{"compound": "W2C", "space_group": "P-31m, No. 162", "system": "La diffusion via vacancies, substitutional on the W site, paired with V_W", "method": "RPBE on r2SCAN geometries", "remark": "not checked against measurements; activation energies built on it missed their lab check", "migration barrier (within the (001) plane) [eV]": 4.16, "upper bound on the migration barrier (in all three dimensions) [eV]": 4.42, "top of the highest hop in which the guest moves (above the lowest guest-vacancy pair) [eV]": 3.98}
{"compound": "aqueous-phase ligand exchange [Au(C2O4)(H2O)2]⁺ + C2O4²⁻ → [Au(C2O4)2]⁻ + 2 H2O", "system": "ligand, in any protonation state: oxalate", "method": "ωB97M-V/SMD//B3LYP-D4 with 12 explicit outer waters plus a DLPNO-CCSD(T) correction found without them", "remark": "the same calculation in ωB97M-V/SMD missed its lab check; the method's mean absolute error on like measurements is 2.3 log units", "log10 of the binding constant at 25 °C": 9.4}
{"compound": "(010) surface of YF3", "system": "reaction YBr* + F* + HBr(g) → YBr2* + HF(g) at a top Y atom (originally bonded to 8 F), periodic surface cell, 1.66 nm² in area", "method": "ωB97M-V//r2SCAN+rVV10", "remark": "not checked against measurements", "reaction energy of the ligand's uptake [eV]": 0.01}
{"compound": "dissociation of adsorbed H2O into adsorbed OH and H on C2H5-precovered Ru(10-15) (5.9 C2H5 per nm²)", "system": "slab area 1.35 × 10⁻¹⁴ cm² per cell", "method": "harmonic transition-state theory on RPBE//rev-vdW-DF2", "remark": "the layer rearranges into a lower form than its reference; the layer has a lower arrangement that the search missed; the search may have missed a lower arrangement of the layer", "log10 of the backward rate constant in s⁻¹ (300 °C, per site at unit coverages)": 1.9}
{"compound": "monoclinic ZrO2", "space_group": "P21/c, No. 14", "system": "Ga_Zr–Hf_Zr, charge 0, spin 1/2, about C1 symmetry, nucleus: O with 1 Ga at 2.17 Å and 2 Zr at 2.28 to 2.29 Å, with the most spin", "method": "r2SCAN on HSE06 geometries", "remark": "a lower, rearranged state exists; in a test radical the isotropic part was over 25% off the all-electron value", "isotropic ¹⁷O hyperfine coupling a [MHz]": -95.3, "axial ¹⁷O hyperfine coupling b (A∥ = a + 2b) [MHz]": -119}
{"compound": "Si2N2O (amorphous surface, NH2: 1.7 nm⁻², OH: 3.4 nm⁻², NH: 3.4 nm⁻²)", "system": "band of the Si-N stretch of NH2 bonded to Si (2 modes per cell), computational cell 1.2 nm² in area", "method": "DFT-PBEsol", "remark": "not checked against measurements; one small patch, and a learned potential made the glass", "infrared intensity (per cell, field normal to the surface) [km/mol]": 52}
{"compound": "Zn2SnO4", "space_group": "P4122", "system": "Gd on Sn's site", "method": "DD-RSH-CAM", "remark": "a charge may not be stable; the carriers may be the host's own; the host's gap may be too wide; this method missed its lab check; 4f levels left out", "transition level above valence band (+1/0) [eV]": 1.85, "transition level below conduction band (+1/0) [eV]": 2.93}
{"compound": "dissociation SiH4* → SiH3* + H* on the mixed Ru/Si-terminated RuSi(110) surface (CsCl structure) precovered with 3.1 PF3 per nm²", "system": "slab area 0.97 × 10⁻¹⁴ cm² per cell", "method": "optB88-vdW//rev-vdW-DF2", "remark": "not checked against measurements", "reaction energy (each species adsorbed separately) [eV]": -0.18}
{"compound": "alpha-Al2O3", "space_group": "R-3c, No. 167", "system": "Hf_Al–O_i, charge +1, atom: Hf with 7 O at 1.99 to 2.25 Å, part of the defect", "method": "r2SCAN ΔSCF", "remark": "such values missed their lab check, which had only other elements; the frozen core may make Hf's shifts 10 to 20% too large", "core-level Hf 4f binding-energy shift (relative to Hf on Al's site at charge +1) [eV]": -0.15, "initial-state part of the Hf 4f shift (relative to Hf on Al's site at charge +1) [eV]": -0.07, "final-state (screening) part of the Hf 4f shift (relative to Hf on Al's site at charge +1) [eV]": -0.08}
{"compound": "the reaction Si3H8* → SiH3SiH2* + SiH3* on Si-terminated CoSi2(111) precovered with 0.7 iPr-dad per nm²", "system": "1.49 nm² cell, iPr-dad: 1,4-diisopropyl-1,4-diazabutadiene", "method": "optB88-vdW//rev-vdW-DF2", "remark": "the same calculation in rev-vdW-DF2 missed its lab check on clean surfaces' barriers; the clean surface's cell may differ in width", "energy of the transition state less that on the clean surface, both relative to the gas [eV]": -0.14}
{"compound": "Si(100) slab with N surface coverage of 1.7 atoms per square nanometre, built from the bare p(2×2) surface with buckled dimers", "system": "periodic surface cell, 1.18 nm² in area", "method": "r2SCAN+rVV10", "remark": "a rebuilt layer, which a real surface needn't reach; this method missed its lab check on level shifts", "highest occupied level of the slab's upper half (relative to vacuum) [eV]": -5.17, "lowest unoccupied level of the slab's upper half (relative to vacuum) [eV]": -4.46}
{"compound": "rock salt MgO", "system": "Ga_Mg–Li_Mg, charge -1, spin 1/2, about C2v symmetry, nucleus: Mg with 6 O at 2.07 to 2.14 Å, 4.09 Å from the atom with the most spin, mean of 2 alike", "method": "r2SCAN on HSE06 geometries", "remark": "this charge is never the stable one; the isotropic part lacks core polarization", "isotropic ²⁵Mg hyperfine coupling a [MHz]": -6.62, "axial ²⁵Mg hyperfine coupling b (A∥ = a + 2b) [MHz]": -0.30}
{"compound": "dissociation of adsorbed MoCl4 into adsorbed MoCl3 and Cl on CO-precovered Mo(110) (10.7 CO per nm²)", "system": "slab area 1.12 × 10⁻¹⁴ cm² per cell", "method": "rev-vdW-DF2", "remark": "this method missed its lab check on clean surfaces' barriers; the saddle has no imaginary mode on a rigid slab", "energy of the transition state relative to the gas-phase reactant [eV]": -0.99}
{"compound": "initially clean anatase TiO2(001) after substitution of 5.5 O atoms per nm², each by 2 Cl", "system": "reaction O(surface) + 2 HCl(g) → 2 Cl(surface) + H2O(g), periodic surface cell, 1.28 nm² in area", "method": "rev-vdW-DF2//r2SCAN+rVV10", "remark": "not checked against measurements; a rebuilt layer, which a real surface needn't reach; the starting surface has a lower form", "mean reaction energy (from zero up to this coverage) [eV]": -1.05, "mean reaction energy (from 3.1 per nm² up to this coverage) [eV]": -0.38}
{"compound": "one CH4 molecule on free-standing monolayer hexagonal BN with a 13-atom nanopore (the three rings meeting at one B) whose 9 rim atoms each bear a single H", "system": "in its physisorption well on the way out", "method": "r2SCAN+rVV10", "distance of its centre of mass from the sheet's mid-plane [Å]": 1.06, "lateral distance of its centre of mass from the defect's centre [Å]": 0.04, "Bader charge of the molecule [e]": 0.00, "shortest distance from the molecule's H to the sheet's H [Å]": 2.45, "longest C-H bond length in the molecule [Å]": 1.093, "largest displacement of an atom of the sheet [Å]": 0.86}
{"compound": "ZrN", "space_group": "Fm-3m", "system": "Be on Zr's site, rich limits set by the pure elements or spontaneous vacancies, ignoring other compounds", "method": "optB86b-vdW on r2SCAN geometries", "remark": "not checked against measurements", "solution energy (Zr-rich, Be from bulk Be) [eV]": 2.72, "solution energy (N-rich, Be from bulk Be) [eV]": -0.10}